First-principles data

Task: estimate the r²SCAN result for the (110) surface plane of MgZnS2 [Pmc21] (terminated by MgZnS2 over MgZnS2).
Answer: surface energy σ 0.6 J/m2

Task: estimate the r²SCAN result for the (11-20) surface of WAl5 [P6322] (ending in 3 Al over W2Al4).
Answer: surface energy σ 1.6 J/m2

Task: estimate the r²SCAN result for the (110) surface plane of Zn4P6N12Se [I-43m] (terminated by half a plane of P over 2 N).
Answer: surface energy σ 2.9 J/m2

Task: estimate the r²SCAN result for the (01-12) surface plane of ScInO3 [R-3] (terminated by 2 O over ScIn).
Answer: surface energy σ 1.3 J/m2

Q: What does r²SCAN give for the (110) surface of PbTeO3 [P41] (ending in half a plane of Pb2Te2 over 2 O)?
A: The surface energy σ is 0.4 J/m2.

Q: What does r²SCAN give for the (010) surface plane of Ca3Ir3Zn [Cmcm] (terminated by 2 Ca over Ir)?
A: The surface energy σ is 0.9 J/m2.

Task: estimate the r²SCAN result for the (111) surface of Au4In [C2/m] (ending in Au4In over Au4In).
Answer: surface energy σ 0.8 J/m2

Q: What does r2SCAN+U give for the (01-12) surface plane of Ba6Ni5O15 [R32] (terminated by O (out of BaO) over O, Ni, O, 2 Ba (out of Ba2O) and 2 O)?
A: The surface energy σ is 1.0 J/m2.

Q: What does r²SCAN give for the (221) surface plane of Lu2Ni3B6 [Cmmm] (terminated by 2 B over B)?
A: The surface energy σ is 2.1 J/m2.

Task: estimate the r2SCAN+U result for the (0001) surface plane of NiMnF6 [R-3] (terminated by half a plane of Ni over 3 F).
Answer: surface energy σ 0.6 J/m2

Q: What does r²SCAN give for the (100) surface plane of IrSiSe [P21/c] (terminated by Se over Ir)?
A: The surface energy σ is 0.8 J/m2.

Q: What does r2SCAN+rVV10 give for the (01-11) surface of Bi2Se [P-3m1] (ending in Se over Bi)?
A: The surface energy σ is 0.5 J/m2.

Task: estimate the r²SCAN result for the (100) surface plane of pyrite-type zinc diselenide (terminated by Se over Zn).
Answer: surface energy σ 0.2 J/m2

Task: estimate the r²SCAN result for the (011) surface plane of TlCuHfS3 [Cmcm] (terminated by Cu over S).
Answer: surface energy σ 0.4 J/m2

Task: estimate the r2SCAN+rVV10 result for the (010) surface plane of Nb2PS10 [P21212] (terminated by S over 4 S).
Answer: surface energy σ 0.2 J/m2

Task: estimate the r²SCAN result for the (010) surface plane of praseodymium metaborate [C2/c] (terminated by 2 B over 2 O).
Answer: surface energy σ 0.7 J/m2

Task: estimate the r²SCAN result for the (111) surface of Fe3Si [Fm-3m] (ending in half a plane of Fe over Fe and Si).
Answer: surface energy σ 2.4 J/m2

Task: estimate the r²SCAN result for the (001) surface plane of ZrVSi [P4/nmm] (terminated by Zr over Si).
Answer: surface energy σ 2.1 J/m2

Q: What does r2SCAN+U give for the (001) surface of monoclinic FeNbO4 [P2/c] (ending in 2 O over FeNb)?
A: The surface energy σ is 1.4 J/m2.

Task: estimate the r²SCAN result for the (010) surface plane of BaCaSn2O6 [Pmn21] (terminated by 2 O over BaSn2O).
Answer: surface energy σ 1.3 J/m2

Task: estimate the r²SCAN result for the (001) surface of PrMoO4Br [P-1] (ending in O over Br and Mo).
Answer: surface energy σ 0.5 J/m2

Task: estimate the r²SCAN result for the (001) surface plane of CoSi3P3 [P21] (terminated by P over SiP).
Answer: surface energy σ 1.4 J/m2

Q: What does r²SCAN give for the (011) surface plane of La4Al2O9 [P21/c] (terminated by O over O and 2 Al)?
A: The surface energy σ is 1.1 J/m2.

Q: What does r²SCAN give for the (121) surface plane of La3Mg4Zn4 [Immm] (terminated by Mg over Zn)?
A: The surface energy σ is 0.8 J/m2.

Task: estimate the r²SCAN result for the (001) surface of Hf2Ti2N3 [C2/m] (ending in Ti over N).
Answer: surface energy σ 2.2 J/m2

Task: estimate the r²SCAN result for the (111) surface plane of double perovskite Ba2LuIrO6 (terminated by half a plane of Lu over BaO3).
Answer: surface energy σ 1.6 J/m2

Task: estimate the r²SCAN result for the (20-1) surface plane of B-type dysprosium oxide (terminated by O over O and 2 Dy).
Answer: surface energy σ 1.0 J/m2

Task: estimate the r²SCAN result for the (110) surface plane of YbMn4Al8 [I4/mmm] (terminated by half a plane of Mn over 2 Al).
Answer: surface energy σ 1.7 J/m2

Q: What does r²SCAN give for the (110) surface plane of Mn3As [Cmcm] (terminated by Mn over As)?
A: The surface energy σ is 1.4 J/m2.

Task: estimate the r²SCAN result for the (10-10) surface plane of Li2NbF6 [P-31m] (terminated by LiF2 over NbF2).
Answer: surface energy σ 0.3 J/m2

Task: estimate the r²SCAN result for the (10-10) surface plane of TiVInC [P-3m1] (terminated by In (out of TiVIn) over TiV (out of TiVIn) and 2 C).
Answer: surface energy σ 1.8 J/m2

Q: What does r²SCAN give for the (001) surface plane of monopotassium phosphoramidate [P21/c] (terminated by K over O)?
A: The surface energy σ is 0.4 J/m2.